When Co(CO)2(NO) + Si2H6 → Co(SiH3)2(CO)2(NO) (gas phase, oxidative addition) is calculated with PBE0-D3(BJ)//ωB97X-D3(BJ) (remark: the same calculation in ωB97M-V missed its lab check on transition metals' reaction enthalpies; spin-contaminated; the path may end in a higher isomer of the product), the ΔH_r(T = 298 K) is -82.9 kJ/mol.
When the gas-phase reaction Ge(OiPr)2 → Ge(OH)(OiPr) + propene is calculated with CCSD(T)//PBE0-D3(BJ) (remark: not checked against measurements), the one-step activation enthalpy at 298 K is 257.5 kJ/mol.